DFT results

Q: What does r²SCAN on HSE06 geometries give for iridium at the aluminum position (Ir$_{\mathrm{Al}}$) in wurtzite aluminum nitride in #186 (charge +1, spin 1/2, about C1 symmetry, nucleus: N with 3 Al at 1.87 to 1.92 Å and 1 Ir at 1.97 Å, 1.97 Å from the atom with the most spin) (remark: in a test radical the isotropic part was over 25% off the all-electron value)?
A: The a$_{iso}$(¹⁴N) is 12.6 MHz and the ¹⁴N dipolar HFCC A$_{dip}$ (A∥ = A$_{iso}$ + 2A_dip) is 6.86 MHz.

Q: What does r²SCAN on HSE06 geometries give for the complex formed by calcium at the gallium position and zinc at the gallium position (Ca$_{\mathrm{Ga}}$–Zn$_{\mathrm{Ga}}$) in hexagonal gallium(III) nitride (charge -1, spin 1/2, about Cs symmetry, nucleus: N with 4 Ga at 1.93 to 1.96 Å, 2.9 Å from the atom with the most spin, mean of 2 alike) (remark: in a test radical the isotropic part was over 25% off the all-electron value)?
A: The a$_{iso}$(¹⁴N) is 3.91 MHz and the ¹⁴N dipolar HFCC A$_{dip}$ (A∥ = A$_{iso}$ + 2A_dip) is 2.54 MHz.

Q: What does DD-PBE0 on HSE06 geometries give for the complex formed by oxygen at the nitrogen position and a boron monovacancy (O$_{\mathrm{N}}$–V$_{\mathrm{B}}$) in c-boron nitride (charge -1, spin 1/2, about Cs symmetry, nucleus: N with 4 B at 1.56 to 1.59 Å, 2.44 Å from the atom with the most spin)?
A: The a$_{iso}$(¹⁴N) is 7.07 MHz, the ¹⁴N dipolar HFCC A$_{dip}$ (A∥ = A$_{iso}$ + 2A_dip) is 2.34 MHz, the ¹⁴N quadrupole coupling constant e²qQ/h is 0.08 MHz and the integrated spin magnetization in the atom's Voronoi volume is 0.036 electrons.